DFT results

| Formula | Space group | Case | Theory | Remark | Result |
|---|---|---|---|---|---|
| zinc-blende GaBi | - | - | PBEsol | - | average DOS within approximately ±0.4 eV of the Fermi level 0.128 states/eV per atom |
| AgAl6 | R-3 | - | PBE | - | average DOS within approximately ±0.4 eV of the Fermi level 0.377 states/eV per atom |
| Sb₂AsS₂ | C2/m | neutral As monovacancy (V_{As}), 30-atom cell | PBEsol | - | average DOS within approximately ±0.4 eV of the Fermi level 0.144 states/eV per atom |
| RuCoNi₂Si₈ | R-3m | - | PBE | - | average DOS within approximately ±0.4 eV of the Fermi level 0.280 states/eV per atom |
| TaGe2 | P3212 | - | PBEsol | - | average DOS within approximately ±0.4 eV of the Fermi level 0.325 states/eV per atom |
| NiPtGeSi | Pm | - | PBE | - | average DOS within approximately ±0.4 eV of the Fermi level 0.330 states/eV per atom; Ni₂GeSi–Pt₂GeSi mixing energy (P21/m endmembers as reference) 10.35 meV atom⁻¹ |
| Be2Cr | P63/mmc | - | PBE | doubtful | average DOS within approximately ±0.4 eV of the Fermi level 0.374 states/eV per atom |
| LiCo2 | P63/mmc | neutral Li-on-Co antisite (site 1 of 2), 36-atom cell | AM05 | - | average DOS within approximately ±0.4 eV of the Fermi level 0.993 states/eV per atom; spin polarization ratio near the Fermi energy -57.75 %; total spin moment ms of the cell 33.44 Bohr magnetons; largest single-site spin moment (m_max) 1.583 Bohr magnetons |
| Ga₄Se₃Te₃ | Cm | - | r²SCAN+D3(BJ) | - | average DOS within approximately ±0.4 eV of the Fermi level 0.218 states/eV per atom |
| B20 PtAl | P2₁3 | Ga-for-Al substitution (Ga_{Al}), 6.25% Ga | optB86b-vdW | doubtful | average DOS within approximately ±0.4 eV of the Fermi level 0.181 states/eV per atom |
| NbV4Si3 | I4/mcm | - | PBEsol | - | average DOS within approximately ±0.4 eV of the Fermi level 0.745 states/eV per atom |
| ZrWS2Se2 | P3m1 | Cl substituting for S (next to 3 Zr), 12.5% Cl | optB88-vdW | doubtful | average DOS within approximately ±0.4 eV of the Fermi level 0.298 states/eV per atom |
| Nb₃TiN₄ | P-6m2 | - | PBE | - | average DOS within approximately ±0.4 eV of the Fermi level 0.364 states/eV per atom |
| IrAl | P3m1 | neutral Ir monovacancy (V_{Ir}) (site 1 of 4), under -3% of biaxial strain in the (0001) plane, 32-atom cell | r²SCAN | - | average DOS within approximately ±0.4 eV of the Fermi level 0.469 states/eV per atom |
| LaRu₃B₂ | P6/mmm | Y-for-La substitution (Y_{La}), 25% Y | PBE | - | average DOS within approximately ±0.4 eV of the Fermi level 0.719 states/eV per atom |
| MnPd₂Li | Fm-3m | Sn-for-Li substitution (Sn_{Li}), 1 in 8 | r²SCAN | - | average DOS within approximately ±0.4 eV of the Fermi level 0.288 states/eV per atom; spin polarization ratio near the Fermi energy -12.74 %; largest single-site spin moment (m_max) 4.134 Bohr magnetons |